Simulation summary

crystal; space group; case; functional; remark; result
TaAs; I4_1md, no. 109; unsupported (001) film with a thickness of 1.17 nm, made, asymmetric slab of 8 atomic layers, ordered H adlayer (8.4 atoms/nm²) on the Ta-terminated top surface, 300 K, transport along the lower-conductivity in-plane <100> direction; RPBE on rescaled r²SCAN geometries; not checked against measurements; "ballistic conductance per width 4.30 G₀/nm; ballistic conductance per cross-sectional area 0.282 ×10¹⁵ S/m²; ratio to the bulk's ballistic conductance per area 6.96; ratio to the bulk's conductivity (at the same constant relaxation time) 3.84"
Ti; P6_3/mmc, no. 194; unsupported (10-11) film with a thickness of 1.11 nm, made, conduction along [11-2-3] at 300 K, 10 layers of atoms, each face ending in Ti and cut 0.37 Å above the layer beneath; PBEsol on rescaled r²SCAN geometries; "not checked against measurements; functionals differ widely on its moments"; "ballistic conductance per width 4.25 G₀/nm; ballistic conductance per cross-sectional area 0.299 ×10¹⁵ S/m²; ratio to the bulk's ballistic conductance per area 0.419; ratio to the bulk's conductivity (at the same constant relaxation time) 0.140; share of the ballistic conductance in the better-conducting spin channel 50 %"
NbP; I41md; free-standing 0.66 nm thick (112) film, 6 atomic layers, unlike faces with the top one Nb-terminated, with 3.4 H atoms/nm² adsorbed in an ordered layer on the top face, 300 K, current along [11-1]; RPBE on rescaled r²SCAN geometries; not checked against measurements; "ballistic conductance per width (Fermi level shifted by -0.2 eV) 2.03 G₀/nm; ballistic conductance per width (Fermi level shifted by -0.1 eV) 2.18 G₀/nm; ballistic conductance per width (Fermi level shifted by +0.1 eV) 2.63 G₀/nm; ballistic conductance per width (Fermi level shifted by +0.2 eV) 2.23 G₀/nm"
Al3Os2; I4/mmm, no. 139; unsupported (110) film with a thickness of 2.2 nm, made, number of atomic layers: 10, T: 300 K, transport axis: [1-10]; PBEsol + non-self-consistent spin-orbit coupling on rescaled r²SCAN geometries; not checked against measurements; "ballistic conductance per width (Fermi level shifted by -0.2 eV) 14.5 G₀/nm; ballistic conductance per width (Fermi level shifted by -0.1 eV) 14.8 G₀/nm; ballistic conductance per width (Fermi level shifted by +0.1 eV) 11.2 G₀/nm; ballistic conductance per width (Fermi level shifted by +0.2 eV) 9.00 G₀/nm"